Computed values

| Formula | Space group | System | Method | Remark | Substitution energy [eV] |
|---|---|---|---|---|---|
| rock-salt cadmium oxide | - | erbium substituting for cadmium, substitution level 1/16 | r2SCAN meta-GGA | - | -4.70 |
| YSc₆InN₈ | C2/m | carbon substituting for nitrogen (next to 4 Sc and 2 Y), substitution level 1/16 | r2SCAN meta-GGA | - | 4.09 |
| MgPd₃Au₃ | P6₃/m | copper substituting for palladium, substitution level 1/12 | r2SCAN meta-GGA | - | 0.38 |
| MgIrGe | P-62m | In substituting for Ge (next to 3 Ir and 6 Mg), 1 in 9 | DFT-LDA | doubtful: it includes the strain energy of another functional's geometry | 1.16 |